DFT results

Task: estimate the BEEF-vdW result for orthorhombic YScPd4Cu2 in Cmmm, #65 (remark: doubtful: it includes the strain energy of another functional's geometry).
Answer: mixing energy relative to ScPd2Cu and YPd2Cu in the I4/mmm structure 8.541 meV per atom